First-principles data

Formula; Symmetry; System; Functional; Remark; Result
Mg2Zr2Zn; I4/mmm; -; MACE-MPA-0 (machine-learned potential); -; "stiffness matrix element C44 57.90 GPa; ν_H 0.287; v_L (polycrystal) 4.585 km s⁻¹; isotropic aggregate V_S 2.506 km s⁻¹; θ_D from elastic constants 303.3 K"
Mg3Sc4Rh; P4/mmm, tetragonal; neutral point defect v_Sc (12-fold site), 32-atom cell, μ_i = μ_i(pure element); PET-OMat-S (machine-learned potential); doubtful: it relaxed to a cell whose proportions differ from the given one's by over 8%; formation energy 1.41 eV
wurtzstannite copper zinc germanium sulfide; -; point defect Pt_Cu, 1 out of 8; PBEsol; -; "total spin magnetic moment of the cell 0.999 μ_B; largest local magnetic moment (spin contribution) 0.269 μ_B"
silver bismuth tungstate; C2/m, monoclinic; neutral point defect O_i, simulation box of 24 atoms; r2SCAN; -; "calculated largest E_g near the Fermi energy 2.793 eV; calculated ε(lowest unoccupied) − ε(highest occupied) 2.793 eV"
BaAg; -; (010) film, about 10 Å thick; PBEsol; -; E_vac − E_F 2.59 eV
Fe4PtNi; Pmmm, orthorhombic; -; HSE12s; -; net magnetic moment μ 2.34 Bohr magnetons per atom
NbPd14Zn; P4/mmm, tetragonal; point defect Li_Pd (site 1 of 5), 1 out of 28; r2SCAN; doubtful: the average over energy may be far from the value at the Fermi level itself, and can even change the other way; N(E) within ~0.4 eV of E_F 0.896 states/eV per atom
MgZn6S7; R3m; neutral Zn vacancy (site 3 of 6), 42-atom cell; r2SCAN; doubtful: the moment doesn't fit the electron count, so bands are partly filled on this k-mesh; "total spin magnetic moment of the cell 0.894 μ_B; largest local magnetic moment (spin contribution) 0.146 μ_B"
Hf2PtSe4Te2; -; point defect Bi_Te (next to 2 Hf and 1 Pt) in a sheet, 1 out of 10; HSE06; -; calculated ε(lowest unoccupied) − ε(highest occupied) 0.000 eV
Co2Pd2Ni; R3m; (11-20) surface, 3.9 Å film; r2SCAN; -; net magnetic moment μ 1.11 Bohr magnetons per atom
(11-20) V4InC2As surface; P-6m2, hexagonal; d_slab = 7.6 Å; r2SCAN; -; E_vac − E_F 4.12 eV
beta1-Cu3Al; -; point defect Zr_Al, 1 out of 8; MS-PBEl; doubtful: it includes the strain energy of another functional's geometry; ΔE_sub 1.24 eV
Co3PtPd2; C2/m, monoclinic; -; PBEsol; without LO-TO splitting; highest phonon wavenumber at q = 0 (without LO–TO splitting) 250 cm^-1
BaV3O8; P2_1/m, monoclinic; -; WC; -; largest local magnetic moment (spin contribution) 0.783 μ_B
wurtzite beryllium oxide; P6_3mc, hexagonal; point defect Ru_Be, 25% Ru doping; DD-r2SCANH; -; calculated ε(lowest unoccupied) − ε(highest occupied) 3.006 eV
CrIr; P4/mmm; (101) surface, 8.6 Å film; PBEsol; -; specific surface energy 2.76 J/m^2
La4O; Pm-3m, cubic; -; r2SCAN; -; lattice parameter along the a axis 5.202 Å
(010) Rb2HOCl surface; P2_1/m, monoclinic; d_slab = 8.8 Å; r2SCAN; -; IP 4.91 eV
Au2AgIn2; Pmmn, orthorhombic; neutral point defect v_Au (next to 2 Ag and 6 In), 30-atom cell, μ_i = μ_i(pure element); BEEF-vdW; doubtful: it includes the strain energy of another functional's geometry; formation energy 0.25 eV
VNi3; P63/mmc; -; MACE-MPA-0 (machine-learned potential); -; "stiffness matrix element C44 86.22 GPa; ν_H 0.302; v_L (polycrystal) 6.603 km s⁻¹; isotropic aggregate V_S 3.516 km s⁻¹; θ_D from elastic constants 522.4 K"
Zr2AuZn; Fmmm; -; r2SCAN; -; mean atomic volume 18.9 Å³ per atom
Nb2As3; C2/m, monoclinic; -; PET-OMAD-S (machine-learned potential); -; formation enthalpy -0.45 eV atom⁻¹
GaMoO4F; P4/nmm; (100) surface, 6.8 Å film; r2SCAN; doubtful: it includes the strain energy of another functional's geometry; specific surface energy 0.42 J/m^2
(010) PtSbSe surface; Pmn2_1, orthorhombic; d_slab = 20.7 Å; PBEsol; -; E_vac − E_F 4.38 eV